DFT results

r²SCAN predicts that Au6LiCoMn [Cm] has an average distance from the Li site to its 12 nearest neighbors of 2.813 Å.